Computed values

1. Ru3Co2Ga5 [R-3m]: PBEsol (remark: doubtful: it includes the strain energy of another functional's geometry) E_form -0.30 eV per atom
2. Ni₃GeSi₂ [Pmm2, orthorhombic], under biaxial strain of -1% in the (001) plane: PBE a-axis length 3.141 Å, lattice parameter b 3.226 Å, unit cell dimension c 14.36 Å, ρ_calc 6.960 g/cc, ⟨d_NN⟩ 2.359 Å, shortest Ni–neighbor distance in the first coordination shell 2.319 Å
3. CoPt4Pd3Si8 [Pm]: PBEsol mean atomic volume 14.3 Å3/atom
4. Pt₄S₇Te [R3m, rhombohedral]: MACE-MPA-0 (machine-learned potential) bulk modulus 54 GPa
5. Co₃Fe₄Mn [Cmm2, orthorhombic], under biaxial strain of +0.75% in the (001) plane: PBE average DOS within approximately ±0.2 eV of the Fermi level 1.008 states/eV per atom, near-E_F spin polarization -12.08 %, max. atomic spin moment m_s 2.610 μ_B, strain energy E_s 1.348 meV per atom, mean in-plane stress σ_∥ (positive = tensile) 2.551 GPa
6. Ti₄ZrHfN₆ [C2/m, monoclinic], uniaxial strain ∥ [001]: +2.4%: SevenNet-0 (machine-learned potential) strain energy E_s 4.527 meV per atom, uniaxial normal stress (compression negative) 5.966 GPa
7. Si₂GeSn [P3m1, trigonal], uniaxial strain ∥ [112̄0]: +1.6%: LDA average DOS within approximately ±0.2 eV of the Fermi level 0.069 states/eV per atom
8. Zn₂CdMg₃Te₆ [P3m1, trigonal]: PBE0@PBE computed direct band gap 2.651 eV
9. Ge3Si [R3m]: PBEsol mean atomic volume 22.3 Å3/atom
10. Al₂Ga₄N₃P₃ [Cm, monoclinic], under biaxial strain of -3% in the (100) plane: PBEsol computed bandgap 0.00 eV
11. NbTaK₂O₆ [Fm3̄m, cubic], under an applied pressure of 5 GPa: PET-MAD-S 1.6+D3(BJ) (machine-learned potential) mean atomic volume 12.3 Å3/atom
12. Nb₃Ta₂P₅ [Immm, orthorhombic]: PW91 average DOS within approximately ±0.2 eV of the Fermi level 0.656 states/eV per atom
13. Bi₃SbTe₆, 2D slab, isotropic in-plane strain of -1.2%: PBE IP 5.09 eV
14. In3GaSe4 [P3m1], -0.5% uniaxial strain along [0001]: LDA strain energy E_s 0.107 meV per atom, uniaxial normal stress (compression negative) -0.176 GPa
15. Cd₆Se₅Te [Cm, monoclinic], under biaxial strain of +1.6% in the (100) plane: LDA a-axis length 21.94 Å, lattice parameter b 4.379 Å, unit cell dimension c 7.152 Å, ρ_calc 5.784 g/cc, ⟨d_NN⟩ 2.630 Å, shortest Te–neighbor distance in the first coordination shell 2.750 Å
16. zinc-blende germanium carbide [F4̄3m, cubic], +3% equibiaxial strain in (001), other strain components zero: PBE0@PBE computed direct band gap 4.437 eV
17. Ca₃SiS [P3m1, trigonal]: r2SCAN mean atomic volume 28.4 Å3/atom
18. GaAuK₂I₆ [P4/mmm, tetragonal]: PBE E_form -0.82 eV per atom
19. Al₃YLa₂O₉ [P3̄m1, trigonal], uniaxial strain ∥ [112̄0]: +0.8%: r2SCAN hole effective mass (harmonic mean over directions) 0.874 m₀, strain energy E_s 0.774 meV per atom, uniaxial normal stress (compression negative) 2.906 GPa
20. NbHfSi₂O₈ [I4̄, tetragonal]: SevenNet-0 (machine-learned potential) E_form -2.82 eV per atom
21. Ge₂Sb₂STe₄ [Cm, monoclinic]: PBEsol mean atomic volume 28.8 Å3/atom
22. normal spinel manganese gallate, uniaxial strain ∥ [110]: +1.5%: PBEsol magnetization M 0.00 μB per atom
23. PbSnTe2 [P4/mmm], +1.5% uniaxial strain along [100]: PBEsol computed bandgap 0.00 eV
24. IrRhAl2 [P4/mmm], -1% biaxial strain in the (001) plane: LDA mean atomic volume 12.9 Å3/atom
25. β1-ZnNi, under biaxial strain of +3% in the (001) plane: PBE average DOS within approximately ±0.2 eV of the Fermi level 0.394 states/eV per atom, mean Fermi velocity ⟨v_F⟩ 5.962 10⁵ m/s, strain energy E_s 4.474 meV per atom, mean in-plane stress σ_∥ (positive = tensile) 2.141 GPa
26. Al₆GaSb₇ [I4̄m2, tetragonal], under biaxial strain of +0.5% in the (001) plane: PBE computed bandgap 0.91 eV
27. GeGaSbTe₄, 2D slab: PBEsol electron work function 4.84 eV
28. beta-silicon nitride, uniaxial strain ∥ [112̄0]: +3%: PET-MAD-S 1.6 (machine-learned potential) strain energy E_s 8.984 meV per atom, uniaxial normal stress (compression negative) 9.451 GPa
29. WSiC2 [P63mc], +3% uniaxial strain along [11-20]: r2SCAN average DOS within approximately ±0.2 eV of the Fermi level 0.314 states/eV per atom
30. KBaZrNbO6 [F-43m], +1.6% biaxial strain in the (001) plane, other dimensions held: SCAN (remark: doubtful) hole effective mass (harmonic mean over directions) 1.438 m₀
31. MoW₂O₉ [Cmmm, orthorhombic], under biaxial strain of +2% in the (001) plane: PBE (remark: doubtful) strain energy E_s 15.40 meV per atom
32. HfSnGeSiO8 [P-1]: LAK (remark: doubtful: it includes the strain energy of another functional's geometry) E_form -2.54 eV per atom